First-principles data

Formula	Symmetry	System	Functional	Remark	Result
the reaction TaI* → Ta* + I* on Al-terminated Al3Ta(110)	-	-	harmonic transition-state theory on optB88-vdW//rev-vdW-DF2	the same calculation in rev-vdW-DF2 missed its lab check on barriers	log10 of the forward rate constant in s⁻¹ (200 °C) 3.5; log10 of the forward rate constant in s⁻¹ (300 °C) 5.0; log10 of the forward rate constant in s⁻¹ (400 °C) 6.1; log10 of the backward rate constant in s⁻¹ (300 °C, per site at unit coverages) 10.7
ScSi(010) slab with one Mo atom substituted at the Si site 0.4 Å below its Sc-terminated surface	-	axes c < a < b	r2SCAN+rVV10 on rescaled rev-vdW-DF2 geometries	the same calculation in rev-vdW-DF2 missed its lab check on pure metals; run without spin, though it may be magnetic	substitution energy (Mo taken from solid Mo, Si returned to solid Si) 3.26 eV; segregation energy (from the like site 5.4 Å deep, negative if this site is favored) -0.21 eV
an adatom of F on free-standing monolayer h-BN	-	-	rev-vdW-DF2	not checked against measurements	binding energy of the free neutral atom to the sheet (positive if bound) 2.03 eV
hexagonal yttrium nickel boride YNi4B	P6/mmm	r2SCAN structure	HSE06	-	product ρλ of resistivity and mean free path (constant mean free path, along a) 28.7 ×10⁻¹⁶ Ω m²; product ρλ of resistivity and mean free path (constant mean free path, along c) 9.66 ×10⁻¹⁶ Ω m²; product ρλ of resistivity and mean free path (constant mean free path, from the conductivity's mean over directions) 17.3 ×10⁻¹⁶ Ω m²
adsorbate-free Ru(0001) surface	-	ordered monolayer of the carboxylic acid C13H26O2 (R-COOH → RCOO* + ½ H2, R = dodecyl)	rev-vdW-DF2	not checked against measurements; a small difference, which magnifies errors	reaction energy per added molecule (on going from 3.97 to 4.54 per nm², negative if favourable) -3.0 eV; reaction energy per added molecule (on going from 4.54 to 5.29 per nm², negative if favourable) -1.4 eV
amorphous In-Ga-Zn oxide (In:Ga:Zn = 2:1:1)	-	In atom (bonded to 5 O; to 6 O without the defect; 2.20 Å from the defect) at an O vacancy (charge 0; the missing O was bonded to 2 In and 2 Zn; nearest metals Zn at 1.6 Å, In at 1.9 Å, In at 2.2 Å, Zn at 2.4 Å and In at 3.5 Å)	r2SCAN	not checked against measurements; a learned potential made the glass; with the core hole its sign may differ	initial-state In 1s binding-energy shift (relative to its element's mean in the defect-free film) 0.66 eV; initial-state In 1s binding-energy shift (relative to the same atom without the defect) 0.59 eV
a-HfO2 (6.7 OH/nm²)	-	reaction FC6H4NH2 → FC6H4NH2* (which only swaps a proton with the surface), 1.19 nm² cell, gas at 10 Pa	transition-state theory on rev-vdW-DF2//r2SCAN+rVV10	this method missed its lab check on sticking probabilities; a lower path may exist; one patch of a glass that a learned potential made; the saddle may be that of another motion; the step only swaps a proton, and leaves the molecule whole	Arrhenius activation energy of the reaction from the adsorbed state (250 °C) 1.12 eV; log10 of the rate constant of the reaction from the adsorbed state in s⁻¹ (250 °C) 2.3; log10 of the forward rate per site in s⁻¹, ignoring the reverse reaction (250 °C) -1.5
orthorhombic nickel silicide NiSi	Pnma	Ni-site Y	RPBE on r2SCAN geometries	not checked against measurements	solution energy (against bulk Y and bulk Ni) 3.15 eV
adsorbed W4 cluster on otherwise adsorbate-free wurtzite ZnO(10-10)	-	unreacted with the surface	r2SCAN+rVV10	this method missed its lab check; rests on an intact structure that is metastable against reacting with the surface	energy of the heaped or upright form less the flat-lying form 0.11 eV
α-cristobalite SiO2(101) with 4.9 single silanols per nm²	-	band of the bend of OH bonded to Si (the 3rd highest in wavenumber of 3 such; one mode per cell) at the reacting site after the step O-H* + SiMe2(NMe2)2 → O-SiMe(NMe2)2* + CH4, 1.6 nm² cell	r2SCAN+rVV10	not checked against measurements; the product may have lower forms; less sure, as it couples to atoms that were held	infrared intensity (per cell, field normal to the surface) 32 km/mol
MoOCl(OH)⁻(g) → MoO(OH)⁻(g) + Cl(g)	-	-	ωB97M-V//ωB97X-D3(BJ)	not checked against measurements	dissociation energy at 0 K 4.97 eV
Pca2₁ Hf0.5Zr0.5O2 with 3.12% Sr on cation sites, compensated by vacancies on 1.56% of O sites	-	(111) film at -1% biaxial strain, one quasi-random Zr16Hf15SrO63 cell, single domain, axis 1 the long one and 3 along the polarization as counted from fluorite	r2SCAN	not checked against measurements	piezoelectric constant d33,f of a clamped film (along its normal) -3.53 pm/V
cubic InP	F-43m	P self-interstitial, charge 0, spin 1/2, about Cs symmetry, nucleus: In with 4 P at 2.52 to 2.57 Å, 4.12 Å from the atom with the most spin	DD-PBE0 on HSE06 geometries	the isotropic part lacks core polarization	isotropic ¹¹⁵In hyperfine coupling a -37.8 MHz; axial ¹¹⁵In hyperfine coupling b (A∥ = a + 2b) -1.63 MHz
neutral Cr atom interacting with a neutral Ir atom in vacuum	-	lowest electronic state found, spin-unrestricted	scalar-relativistic LDA	unlike r2SCAN's	net number of unpaired spins (0.5 Å apart) 1
Ir(111) with an adatom	-	reaction Ir(HCOO)2* + HCOOH(g) → Ir(HCOO)3* + 0.5 H2(g) at the added Ir atom (originally bonded to 3 Ir), 1.59 nm² cell	rev-vdW-DF2//r2SCAN+rVV10	not checked against measurements; a state may be metastable	reaction energy of the ligand's uptake -0.69 eV
dissociation of adsorbed MoO2Br into adsorbed MoOBr and O on Mo(321)	-	-	RPBE//rev-vdW-DF2	this method puts whole depositions too far uphill	reaction energy (each species adsorbed separately) -0.53 eV